Simulation summary

crystal  symmetry  case  theory  remark  result
fully hydrogen-passivated diamond(111) surface, one H on every top C  -  surface C atom (bonded to 3 C, and to Hf of the adsorbate; 0.1 Å above the adsorbate-free surface's top heavy atom) beside the adsorbed product of the step C-H* + HfCl4 → C-HfCl3* + HCl, coverage = 1.14/nm2  r²SCAN on r²SCAN+rVV10 geometries  the product may have lower forms  Bader charge on C in the ground state -0.43 e; Bader charge of C with the core hole (hole charge included) -1.13 e
Ru(0001), with a quarter layer of O in hcp hollows (2×2)  -  C atom (bonded to H and 2 C, and to Ru of the surface; one of 2 alike) of intact adsorbed NiCp2, coverage 0.99 per nm²  r²SCAN on r²SCAN+rVV10 geometries  partly dissociated, with a bond stretched by over 18%  Bader charge on C in the ground state -0.18 e; Bader charge of C with the core hole (hole charge included) -1.20 e; Bader electrons gained by the adsorbate upon core-hole creation (overestimates the charge transfer) 0.78
hydroxylated (001) face of anatase-phase TiO2 bearing 4.7 terminal OH groups per square nanometer  -  C atom (in C8H19O3Ti; bonded to O and 3 C; one of 2 alike) of the adsorbed product of the step O-Ti(OtBu)3* + H2O → O-Ti(OH)(OtBu)2* + tBuOH (earlier: Ti(OtBu)4 binds at O-H and loses OtBu as tBuOH), coverage = 0.78/nm2  r²SCAN on r²SCAN+rVV10 geometries  the real surface's full reconstruction is left out; the product may have lower forms  Bader charge on C in the ground state 0.52 e; Bader charge of C with the core hole (hole charge included) -0.54 e; Bader electrons gained by the adsorbate upon core-hole creation (overestimates the charge transfer) 0.16
diamond-cubic Ge  Fd-3m  Bi on Ge's site next to C on Ge's site, at the measured lattice, charge +1, atom: C with 3 Ge at 2.08 Å and 1 Bi at 2.39 Å, part of the defect  r²SCAN  -  ground-state Bader charge of C -1.12 e
clean m-ZrO2(-111)  -  C atom (in C2H5; bonded to 2 H and C, and to Zr of the surface; C-C 1.53 Å, C-surface Zr 2.39 Å) of the adsorbed product of the step ZnEt* → Zn* + Et* (earlier: ZnEt2 dissociates at its bond to Et), coverage = 0.75/nm2  r²SCAN on r²SCAN+rVV10 geometries  the product may have lower forms  Bader charge on C in the ground state -0.42 e; Bader charge of C with the core hole (hole charge included) -1.19 e; Bader electrons gained by the adsorbate upon core-hole creation (overestimates the charge transfer) 0.31
bare cubic TaN(100), distorted  -  C atom (bonded to 3 H and Al) of intact adsorbed AlMe2Cl, coverage 0.65 per nm²  r²SCAN on r²SCAN+rVV10 geometries  the thin slab distorts; the surface is metastable, as it has a lower form; the hole is probably overscreened in this small cell  Bader charge of C with the core hole (hole charge included) -1.38 e; Bader electrons gained by the adsorbate upon core-hole creation (overestimates the charge transfer) 0.36
amorphous SiO2 with surface densities of 2.1 OSi(CH3)3 and 2.1 OH per nm²  -  C atom (in C5H9N2, which has no bond to the surface; bonded to 3 H and N; C-N 1.46 Å) of reacted 1,3-dimethylimidazol-2-ylidene (turned into C5H9N2 (with H from the slab, with no bond to the surface)), coverage = 0.69/nm2  r²SCAN on r²SCAN+rVV10 geometries  one small patch, and a learned potential made the glass; the surface is metastable, as it has a lower form; other products may be lower  Bader charge on C in the ground state 0.26 e; Bader charge of C with the core hole (hole charge included) -0.75 e; Bader electrons gained by the adsorbate upon core-hole creation (overestimates the charge transfer) 0.09
zinc blende GaAs  -  complex of a carbon substitutional on arsenic and a lithium interstitial defect (C_As–Li_i), charge 0, atom: C with 4 Ga at 2.08 to 2.10 Å and 1 Li at 2.21 Å, part of the defect  r²SCAN  -  ground-state Bader charge of C -1.34 e